Simulation summary

TiSn3S3Se5 [P3m1, no. 156], biaxially strained by +0.5% in the (0001) plane by vdW-DF-cx (remark: doubtful: the gap is so narrow that the bands may be inverted) => me* 0.74 m₀
Ge2N2O [Cmc21], +1% biaxial strain in the (001) plane by GGA-PBE => me* 0.31 m₀
HfSi4C5 [P3m1, no. 156] by GGA-PBE => me* 0.95 m₀
ZrSi4C5 [I-4, no. 82] by GGA-PBEsol => me* 0.95 m₀
ScLa2AlO6 [R3, no. 146] by r²SCAN => me* 1.06 m₀
KLiMn3O6 [C2], at 4 GPa by GGA-PBEsol (remark: doubtful) => me* 3.42 m₀
wurtzite GaP by LDA => me* 0.17 m₀ [measured: GaP (F-43m): electron mass 0.25 m_e (n-type, cyclotron mass, B along [100], pulsed-field cyclotron resonance)]
NaBiTi2O6 [P4mm, no. 99], biaxially strained by +1.5% in the (001) plane by GGA-PBE (remark: doubtful) => me* 0.83 m₀